Computed values

Q: What does PET-MAD-S 1.6+D3(BJ) (machine-learned potential) give for Sb2STe2 (C2/m)?
A: The V/N is 30.4 Å³/atom.

Task: estimate the GGA-PBEsol result for orthorhombic ordered In0.4Al0.6As0.8P0.2 (Imm2).
Answer: computed E_g 0.76 eV

Task: estimate the PET-OMAD-S (machine-learned potential) result for Cd3Hg3Se5Te (P3m1).
Answer: C44 11.52 GPa and Voigt-Reuss-Hill Poisson ratio ν_VRH 0.374

Q: What does GGA-PBEsol give for a neutral Zr-on-vanadium antisite defect in C15 ZrV2 (24-atom cell)?
A: The N(E) within ~0.4 eV of E_F is 1.646 states/eV per atom.

Task: estimate the PET-OMat-S (machine-learned potential) result for the trigonal C1 V2 (10-10) surface (P-3m1) (7.5 Å film).
Answer: surface energy per unit area 3.15 J m-2

Task: estimate the MACE-MPA-0 (machine-learned potential) result for monoclinic Cd2 Mg1 O6 Zn3 (Cm).
Answer: V/N 13.7 Å³/atom

Task: estimate the r²SCAN result for the (10-10) surface of 4H-SiC (P63mc) (10.7 Å film, hydrogen-capped).
Answer: valence band maximum below the vacuum level 5.21 eV

Q: What does r²SCAN give for Cd6ZnHgSe8 (P1)?
A: The mean bond length at the Hg site for 4-fold coordination is 2.684 angstrom.

Q: What does HSE06@PBE give for tetragonal Ga2 Ge1 Mg1 N4 (I-4)?
A: The computed largest spacing between adjacent energy levels near the Fermi level is 3.278 eV and the computed highest occupied to lowest unoccupied eigenvalue gap is 3.278 eV.

Task: estimate the PBE0 result for As-site P in trigonal Al1 As1 B2 Sb2 (P3m1) (1 in 4).
Answer: computed largest spacing between adjacent energy levels near the Fermi level 1.983 eV and computed highest occupied to lowest unoccupied eigenvalue gap 1.983 eV

Q: What does PBE+D3(BJ) give for Mg2ZnCl6 (C2/m)?
A: The V/N is 21.8 Å³/atom.

Q: What does GGA-PBE give for the rhombohedral Mg1 Pb1 S1 Se1 (11-20) surface (R3m) (6.0 Å film)?
A: The valence band maximum below the vacuum level is 4.42 eV.